Computed values

hydroxylated α-Al2O3(0001) surface with 15.3 bridging OH groups per nm², adsorbed product of the step O-H* + ZrCp(NMe2)3 → O-Zr(C5H5)(NMe2)2* + HNMe2, adsorbed at a surface density of 0.73 × 10¹⁴ per cm²
functional: r²SCAN on r²SCAN+rVV10 geometries
remark: the product may have lower forms
vacuum-level shift upon adsorption (vs. the adsorbate-free surface): 0.62 eV

amorphous InGaZnO4 of low density (5.53 g/cm³), O atom (bonded to 2 Ga and 1 Zn; 3.81 Å from the defect) at an O vacancy (charge +2; the missing O was bonded to 1 In and 3 Zn; nearest metals Zn at 2.1 Å, In at 2.2 Å, Zn at 2.7 Å, Zn at 2.8 Å and Ga at 3.3 Å)
functional: DFT (r2SCAN)
remark: such values missed their lab check; a learned potential made the glass
NQCC C_Q for ¹⁷O: 5.25 MHz
EFG tensor asymmetry: 0.57